Calculated properties

We ran r2SCAN+rVV10 on AuRb<sub>4</sub>H<sub>3</sub> (Pmmm) and found that its electron effective mass m<sub>e</sub>* along the a direction is 0.23 m_e, its b-axis electron effective mass is 0.65 m_e and its electron effective mass m<sub>e</sub>* along the c direction is 0.86 m_e.
When Ra6EuCl2F12 (P-6) is calculated with r²SCAN, the Bader partial charge averaged over Ra sites is 1.73 e, the Bader partial charge averaged over Eu sites is 1.70 e, the Bader partial charge averaged over Cl sites is -0.83 e and the Bader partial charge averaged over F sites is -0.87 e.
When pyrochlore Ta<sub>2</sub>Sn<sub>2</sub>O<sub>7</sub> is calculated with HSE06, the computed smallest valence-to-conduction band separation at the same k-point is 2.46 eV, the computed E<sub>g</sub>^SOC is 2.26 eV and the computed direct band gap with SOC is 2.30 eV.
We ran r²SCAN on Ni6In2N (Fm-3m) and found that its bulk elastic modulus is 176 GPa.